Calculated properties

transition-state theory on rev-vdW-DF2//r2SCAN+rVV10 predicts that the etch step *RuCl + *Cl → RuCl2(g) (the Ru is an adatom, and takes Cl from the terrace) on Ru(0001) + 1.0 Cl nm⁻² (terrace) (1.01 nm² cell) (remark: not checked against measurements; a higher saddle may lie on the way; the products lie above the transition state) has a log10 of the rate constant of crossing the barrier in s⁻¹ (25 °C) of 2.6, a log10 of the rate constant of crossing the barrier in s⁻¹ (250 °C) of 6.9 and a log10 of the rate constant of crossing the barrier in s⁻¹ (600 °C) of 9.2.
transition-state theory on r2SCAN+rVV10 predicts that the reaction BH2* → BH* + H* (decomposition of an adsorbed fragment; the group's H moves to a surface Ge atom that is two bonds from its site, and its B atom bonds to a surface Ge atom that is bonded to its site) at the two atoms of one dimer (Ge-BH2 and Ge-H) on otherwise adsorbate-free Ge(001)-2×1 at −3.0% in-plane strain (2.41 nm² cell) (remark: this method missed its lab check on barriers; the surface rearranged as it relaxed) has a log10 of the rate constant of crossing the barrier in s⁻¹ (300 °C) of -0.5, a log10 of the rate constant of crossing the barrier in s⁻¹ (400 °C) of 1.5 and a log10 of the rate constant of crossing the barrier in s⁻¹ (500 °C) of 3.0.
transition-state theory on rev-vdW-DF2//r2SCAN+rVV10 gives the reaction Cl* + H* → HCl(g) (recombinative desorption) with one atom from each of two neighbouring top atoms that aren't dimerised (SiH-Cl and SiH-H) on otherwise H-passivated Si(001)-2×1 surface (2.36 nm² cell) (remark: r2SCAN+rVV10 missed its lab check on barriers; a lower path may exist) a log10 of the rate constant of crossing the barrier in s⁻¹ (400 °C) of -1.3, a log10 of the rate constant of crossing the barrier in s⁻¹ (600 °C) of 1.9, a log10 of the rate constant of crossing the barrier in s⁻¹ (800 °C) of 4.0 and a log10 of the rate constant of crossing the barrier in s⁻¹ (1000 °C) of 5.4.
transition-state theory on HSE06-D3(BJ)//r2SCAN+rVV10 predicts that the etch step (*O)3SiF + HF(g) + HF(g) → (*O)2SiF2 + *OH + HF(g) (HF breaking the Si-O back bond, with a second HF as the proton's relay) on α-cristobalite SiO2(101) with a surface fluorine density of 4.9 nm⁻² (1.63 nm² cell) (remark: r2SCAN+rVV10 missed its lab check on barriers) has a log10 of the rate constant of crossing the barrier in s⁻¹ (from the adsorbed state, 25 °C) of -5.0, a log10 of the rate constant of crossing the barrier in s⁻¹ (from the adsorbed state, 250 °C) of 1.8 and a log10 of the rate constant of crossing the barrier in s⁻¹ (from the adsorbed state, 600 °C) of 5.3.
transition-state theory on RPBE//r2SCAN+rVV10 gives the reaction AsH3(g) → AsH2* + H* (dissociative adsorption) at the two atoms of one dimer (bare Si and bare Si) on clean Si(001)-2×1, with one Ge atom in the nearest like top site that isn't bonded to the site (2.36 nm² cell) (remark: r2SCAN+rVV10 missed its lab check on barriers) a log10 of the rate constant of crossing the barrier in s⁻¹ (from the adsorbed state, 800 °C) of 10.5.
transition-state theory on r2SCAN+rVV10 gives the reaction HfCl3* → HfCl2* + Cl* (further dissociation; following HfCl4 → HfCl3* + Cl*; the grafted Hf is bonded to three O of the surface) on adsorbate-free α-Al2O3(0001) surface (1.37 nm² cell) (remark: not checked against measurements; a lower path may exist) a log10 of the rate constant of crossing the barrier in s⁻¹ (from the start of the path, 100 °C) of -21.3, a log10 of the rate constant of crossing the barrier in s⁻¹ (from the start of the path, 200 °C) of -14.1, a log10 of the rate constant of crossing the barrier in s⁻¹ (from the start of the path, 300 °C) of -9.4 and a log10 of the rate constant of crossing the barrier in s⁻¹ (from the start of the path, 400 °C) of -6.1.
transition-state theory on r2SCAN+rVV10 gives the reaction Zn (adatom) + Ga (top layer) → Zn (top layer) + Ga (adatom) (an adatom's exchange into the top layer) on GaN(11-20) surface without adsorbates (1.14 nm² cell) (remark: not checked against measurements) a log10 of the rate constant of crossing the barrier in s⁻¹ (700 °C) of 3.6, a log10 of the rate constant of crossing the barrier in s⁻¹ (900 °C) of 5.2 and a log10 of the rate constant of crossing the barrier in s⁻¹ (1100 °C) of 6.4.
transition-state theory on ωB97M-V//r2SCAN+rVV10 predicts that the reaction NH2* + H* → NH3(g) (recombinative desorption) at two neighbouring top atoms (Ga-NH2 and Ga-H) on biaxially strained (−1.5%) GaN(0001) with H termination outside the reaction site (H on three top atoms in four, 1.02 nm² cell) (remark: r2SCAN+rVV10 missed its lab check on barriers; the products lie above the transition state; the surface rearranged as it relaxed) has a log10 of the rate constant of crossing the barrier in s⁻¹ (700 °C) of 3.9, a log10 of the rate constant of crossing the barrier in s⁻¹ (900 °C) of 5.6 and a log10 of the rate constant of crossing the barrier in s⁻¹ (1100 °C) of 6.8.